Computed values

[ωB97X-D3(BJ)] gas-phase reaction Al(CH3CH(CH3)O)(CH3)2 + SiH(OSiH3)3 → Al(Si(OSiH3)3)(CH3CH(CH3)O)(CH3) + CH4, second reactant: a molecular model of a hydride; surface modeled: silica: Al-Si distance (new bond in the first product) = 2.44 Å, Al-Si Mayer bond order (new bond in the first product) = 0.85, Hirshfeld charge on the Al in the first product = 0.48 e, H-C distance (new bond in the second product) = 1.10 Å, H-C Mayer bond order (new bond in the second product) = 1.00
[ωB97X-D3(BJ)] the gas-phase silylation AlH(CH3)2 + SiH4 → Al(SiH3)(CH3)2 + H2: Al-Si distance (new bond in the first product) = 2.45 Å, Al-Si Mayer bond order (new bond in the first product) = 0.90, Hirshfeld charge on the Al in the first product = 0.51 e, H-H distance (new bond in the second product) = 0.76 Å, H-H Mayer bond order (new bond in the second product) = 1.00
[ωB97X-D3(BJ)] gaseous Al(SiMe3)Cl⁺, singlet, rearranged, cation of: chloro(trimethylsilyl)aluminium: Al-Si distance = 3.607 Å, Al-Cl distance = 2.422 Å
[ωB97X-D3(BJ)] Al(CH3)2Cl + SiH2Cl2 → Al(SiHCl2)(CH3)Cl + CH4 (silylation, gas phase): Al-Si distance (new bond in the first product) = 2.43 Å, Al-Si Mayer bond order (new bond in the first product) = 0.84, Hirshfeld charge on the Al in the first product = 0.48 e, H-C distance (new bond in the second product) = 1.10 Å, H-C Mayer bond order (new bond in the second product) = 1.00
[ωB97X-D3(BJ)] AlH(CH3)2 + Si2Cl6 → Al(SiCl3)(CH3)2 + SiHCl3 (silylation, gas phase): Al-Si distance (new bond in the first product) = 2.44 Å, Al-Si Mayer bond order (new bond in the first product) = 0.79, Hirshfeld charge on the Al in the first product = 0.52 e, Si-H distance (new bond in the second product) = 1.47 Å, Si-H Mayer bond order (new bond in the second product) = 0.94, Hirshfeld charge on the Si in the second product = 0.35 e
[ωB97X-D3(BJ)] gaseous Al(SiH3)2⁺, singlet, cation of: bis(silyl)aluminium: Al-Si distance (center to ligand) = 2.446 Å, Si-Al-Si angle = 180 degrees